InGaZnO₄ (amorphous, low density, 5.53 g/cm³), Ga atom (bonded to 4 O at 1.83 to 1.92 Å), defect-free, quenched sample 6 | r2SCAN with semicore states (remark: such values missed their lab check; a learned potential made the glass) | quadrupole coupling C_Q of ⁷¹Ga 23.6 MHz